Simulation summary

We ran r²SCAN on an O atom (bonded to 3 In and 1 Ga; 3.26 Å from the defect) at interstitial H (charge +1; as a hydroxyl; nearest metals Zn at 2.5 Å, Zn at 2.5 Å, In at 2.6 Å, In at 2.8 Å and In at 3.1 Å) in InGaZnO<sub>4</sub> in the amorphous phase (remark: not checked against measurements; a learned potential made the glass; includes a lasting rearrangement of the glass; without the cell's charged background, about 0.2 eV higher per unit of positive charge; with the core hole its sign may differ) and found that its initial-state O 1s binding energy relative to the average for oxygen in the defect-free film is 0.47 eV and its initial-state O 1s core-level binding energy shift relative to the same atom in the defect-free structure is 0.36 eV.

When Fe on Si's site in α-quartz SiO2 (P3221) (charge -2, spin 2, about C2 symmetry, nucleus: O with 2 Si at 1.61 to 1.65 Å, 4.35 Å from the atom with the most spin, mean of 2 alike) is calculated with HSE06, the principal component of A(¹⁷O) with the smallest absolute value is -0.19 MHz, the intermediate-magnitude principal value of the ¹⁷O hyperfine tensor is -0.24 MHz, the principal component of A(¹⁷O) with the largest absolute value is -0.76 MHz and the A<sub>iso</sub>^core(¹⁷O) is 0.06 MHz.